Computed values

A (11-20)-oriented surface of rhombohedral Al<sub>2</sub>NP in R3m, rhombohedral (3.5 Å slab) was studied in MACE-MPA-0 (machine-learned potential), where its surface energy equals 0.64 J/m2.
A neutral O interstitial in L12 NiPt3 in Pm-3m (32-atom cell) was studied in GGA-PBEsol, where its density of states within about 0.4 eV of the Fermi level equals 1.413 states/eV per atom, its spin polarisation near the Fermi level equals -25.65 % and its largest spin moment on one atom equals 0.726 μB.
A (010)-oriented surface of monoclinic Ga<sub>3</sub>NPAs in Cm, monoclinic (5.5 Å slab) was studied in MACE-MPA-0 (machine-learned potential), where its surface energy equals 0.59 J/m2.
Within r²SCAN, a (010)-oriented surface of orthorhombic Nb<sub>2</sub>O<sub>5</sub> (niobium(V) oxide) in Pmmn, orthorhombic (12.9 Å slab) is found to have a surface energy of 0.80 J/m2.